DFT results

a-In–Ga–Zn–O with cation ratio In:Ga:Zn = 1:2:1, O atom (neighbours Ga at 2.02 Å (which has 5 O), Zn at 2.05 Å (4 O), In at 2.14 Å (6 O), Zn at 2.15 Å (5 O); 2.64 Å from the defect) at interstitial H (charge 0; as H on metal; nearest metals Zn at 1.8 Å, Ga at 2.2 Å, In at 3.2 Å, In at 3.3 Å and Ga at 3.3 Å) | DFT (r2SCAN) (remark: a learned potential made the glass; the structure isn't a minimum in HSE06; this form is never the stable one in HSE06) | net s spin on the atom (in its PAW sphere) 0.002 electrons | net p spin on the atom (in its PAW sphere) 0.059 electrons
copper cluster (n = 2) on a monolayer MoSe2 support, most stable configuration found, no reaction with the surface | rev-vdW-DF2 (remark: the same calculation in r2SCAN+rVV10 missed its lab check) | binding energy per atom against isolated adatoms (positive if bound) 0.47 eV | energy to detach one atom as an isolated adatom 0.93 eV | energy per atom relative to the bulk metal 1.88 eV | binding energy per atom against free atoms (positive if bound) 1.72 eV
peroxide defect formed by hole self-trapping (charge state +2) in low-density a-InGaZnO4 (5.24 g/cm³), on atoms within a few Å of an O site at the VBM, initial O–In bond lengths 2.06, 2.08 and 2.09 Å, EF at the CBM, relative to the pristine film | HISS (remark: a learned potential made the glass; not checked against measurements, and a related check on crystals missed; one site in one model; includes a lasting rearrangement of the glass) | formation energy (charge +2) 4.21 eV
RP-structured Sr3Ti2O7, SG I4/mmm, stress = 0, ideal RP axes a ≤ b | DFT (LDA) (remark: the same calculation in PBEsol on the r2SCAN+rVV10 structure missed its lab check) | optical permittivity along a 5.55 | optical permittivity along b 5.55 | optical permittivity along c 5.28
the aqueous oxidation of the Ge-Si bond of GeH2(SiH3)-SiH3 (a cluster model of SiGe) by peracetic acid with HF, 3 further explicit waters, etchant at 1 mol/L, its parts already together, one-step oxidation | ωB97M-V/SMD//B3LYP-D4 (remark: this method missed its lab check) | electronic energy of the reactant complex relative to the separated reactants -22.2 kJ/mol | electronic energy of the transition state relative to the separated reactants (Ge-O forms, Si-O forms, Ge-Si breaks, O-O breaks and 2 H transfers) 63.8 kJ/mol | electronic energy of the product complex relative to the separated reactants -463.5 kJ/mol
SiH3N(C(CH3)(NCH(CH3)2))(CH(CH3)2)* → iPr-amd* + SiH3* on the Ni-terminated δ-Ni2Si(100) surface (axes b < a < c), iPr-amd: N,N'-diisopropylacetamidinate | rev-vdW-DF2 (remark: this method missed its lab check; it probably has a faster way to split) | activation barrier from the adsorbed reactant 1.00 eV | energy of the transition state relative to the gas-phase reactant -1.77 eV
gaseous CoCl(CO)4 | r2SCAN-D4//PBE0-D3(BJ) (remark: a ground state's spin is unsure) | energy of the triplet relative to the singlet 79.0 kJ/mol
SiOCH, modeled as methylated amorphous SiO2 with 2.8 Si-CH3 and 1.4 OH per nm², reaction O-H* + SiH2I2 → O-SiH2I* + HI, 1.45 nm² supercell | optB88-vdW//r2SCAN+rVV10 (remark: r2SCAN+rVV10 missed its lab check on barriers; one patch of a glass that a learned potential made; the slab may have a lower form) | activation barrier (from the adsorbed state) 0.94 eV | transition-state energy (relative to the separated reactants) 0.16 eV
gas-phase reaction Pd(nacnac)2 → Pd(nacnac) + nacnac, nacnac: N,N'-dimethyl-2,4-pentanediiminato | a collision-limit estimate on r2SCAN-D4//PBE0-D3(BJ) (remark: not checked against measurements) | log10 of an upper bound on the high-pressure rate constant in s⁻¹ (200 °C) -11.2 | log10 of an upper bound on the high-pressure rate constant in s⁻¹ (300 °C) -5.2 | log10 of an upper bound on the high-pressure rate constant in s⁻¹ (400 °C) -1.0
NiCp2 adsorbed on bare TiN(100), coverage 0.86 per nm², reacted: split into NiC5H5 (on N) and C5H5 (on Ti), 5 Ni-C bonds opened | vdW-DF2 (remark: the same calculation in r2SCAN+rVV10 missed its lab check; other products may be lower) | reactive adsorption energy from the gas (negative if exothermic) -2.04 eV
(110) face of copper with one boron atom incorporated substitutionally in its first atomic layer | RPBE on rescaled rev-vdW-DF2 geometries (remark: the same calculation in rev-vdW-DF2 missed its lab check on pure metals) | substitution energy (B taken from gaseous BH3 minus 3/2 H2, Cu returned to solid Cu) 0.28 eV
O dangling bond (backed by one Ge) near the interface of GeO2 on Ge(001), d = 5.0 Å into a-GeO2 from interface 2, EF − EV(Ge) = 0, H2-molecule chemical potential | hybrid DFT (HSE06) (remark: one site in one model; not checked against measurements) | formation energy from the H-passivated site (charge 0) 3.13 eV | formation energy from the H-passivated site (charge -1) 3.04 eV